Simulation summary

amorphous ternary oxide containing gallium and zinc in a mole ratio of 5 to 1, Ga atom (neighbours O at 1.88, 1.89, 1.89 and 1.90 Å; nearest metal Ga at 2.96 Å; 2.02 Å from the defect) at an O vacancy holding one H (charge 0; as H on metal; the missing O was bonded to 3 Ga; nearest metals Ga at 1.7 Å, Ga at 1.8 Å, Ga at 2.0 Å, Ga at 3.2 Å and Ga at 3.5 Å)
functional: LAK on r2SCAN geometries
remark: a learned potential made the glass; this form is never the stable one in HSE06
s-projected atomic spin population (PAW sphere): 0.025 electrons
l = 1 projected spin population in the atom's PAW augmentation sphere: 0.020 electrons
d-projected spin population within the atomic PAW sphere: 0.010 electrons

InGaZnO4 (amorphous, quench rate = 3 K/ps), Zn atom (neighbours O at 1.89, 1.98, 2.05 and 2.13 Å; nearest metal In at 2.83 Å; 2.56 Å from the defect) at interstitial H (charge 0; as H on metal; nearest metals Zn at 1.8 Å, Ga at 2.2 Å, Zn at 2.4 Å, Zn at 2.6 Å and Ga at 2.7 Å)
functional: DFT-r2SCAN
remark: a learned potential made the glass; this form is never the stable one in HSE06
s-projected atomic spin population (PAW sphere): -0.003 electrons
l = 1 projected spin population in the atom's PAW augmentation sphere: -0.003 electrons
d-projected spin population within the atomic PAW sphere: 0.002 electrons

amorphous In-Ga-Zn oxide (In:Ga:Zn = 3:2:1), In atom (neighbours O at 2.08, 2.15, 2.21, 2.21 and 2.26 Å; nearest metal Zn at 3.33 Å; 5.16 Å from the defect) at an O vacancy (charge +1; the missing O was bonded to 2 In, 1 Ga and 1 Zn; nearest metals Ga at 2.0 Å, Zn at 2.5 Å, In at 2.7 Å, In at 3.1 Å and In at 3.6 Å)
functional: DFT-r2SCAN
remark: a learned potential made the glass; it may ionize in a larger cell; this form is never the stable one in HSE06
s-projected atomic spin population (PAW sphere): 0.011 electrons
l = 1 projected spin population in the atom's PAW augmentation sphere: 0.004 electrons
d-projected spin population within the atomic PAW sphere: 0.001 electrons

amorphous Ga-Zn oxide (Ga:Zn = 1:5), O atom (neighbours Ga at 1.82 Å (which has 3 O), Zn at 1.94 Å (4 O), Zn at 2.02 Å (4 O); 5.92 Å from the defect) at an O vacancy holding one H (charge 0; as H on metal; the missing O was bonded to 1 Ga and 3 Zn; nearest metals Ga at 1.7 Å, Zn at 2.2 Å, Zn at 2.3 Å, Zn at 2.7 Å and Zn at 3.3 Å)
functional: LAK on r2SCAN geometries
remark: a learned potential made the glass; it may ionize in a larger cell; this form is never the stable one in HSE06
s-projected atomic spin population (PAW sphere): 0.006 electrons
l = 1 projected spin population in the atom's PAW augmentation sphere: 0.091 electrons